## CsAuTlIn3 (P4/nmm)
r²SCAN+rVV10 results
formation energy: -0.24 eV atom⁻¹

## Nb5Ge3 (I4/mcm)
r²SCAN results
formation energy: -0.54 eV atom⁻¹

## KSc2B2O2 (R-3m)
r²SCAN+rVV10 results
formation energy: -2.07 eV atom⁻¹

## CaO2 (C2/c)
r²SCAN results
formation energy: -2.16 eV atom⁻¹
experiment: CaO2 (CaC2 type, I4/mmm): formation enthalpy = -157.5 kcal/mol (298 K)

## Pd3Ga (P63/mmc)
r²SCAN results
formation energy: -0.45 eV atom⁻¹

## Pt13B2 (P-1)
r²SCAN results
formation energy: -0.10 eV atom⁻¹

## MnSnSi2O6 (C2/c)
r²SCAN+U results
formation energy: -2.52 eV atom⁻¹

## KBa2AlO4 (P213)
r²SCAN results
formation energy: -2.75 eV atom⁻¹

## Zr5PtSb3 (P63/mcm)
r²SCAN results
formation energy: -0.92 eV atom⁻¹

## Na2CuV2O8 (P21)
r²SCAN+U results
formation energy: -1.83 eV atom⁻¹

## La2SnO2 (I4/mmm)
r²SCAN+rVV10 results
formation energy: -2.78 eV atom⁻¹

## BaTi2O5 (C2)
r²SCAN results
formation energy: -3.39 eV atom⁻¹